transition-state theory on rev-vdW-DF2//r2SCAN+rVV10 gives the etch step (*O)3SiF + Cl2(g) → (*O)2SiClF + *OCl (Cl2 breaking the Si-O back bond) on (101) surface of α-cristobalite SiO2 with a single-silanol density of 4.9 nm⁻² (in-plane cell area of 1.63 nm²) (remark: r2SCAN+rVV10 missed its lab check on barriers; a lower path may exist) a log10 of the reaction rate per free site in s⁻¹ from the gas phase at 1 Torr and 25 °C of -46.3, a log10 of the reaction rate per free site in s⁻¹ from the gas phase at 1 Torr and 250 °C of -25.3, a log10 of the reaction rate per free site in s⁻¹ from the gas phase at 1 Torr and 600 °C of -14.0, a log base 10 of the per-second reaction rate constant of the adsorbed species at 25 °C of -41.8, a log base 10 of the per-second reaction rate constant of the adsorbed species at 250 °C of -18.6 and a log base 10 of the per-second reaction rate constant of the adsorbed species at 600 °C of -6.2.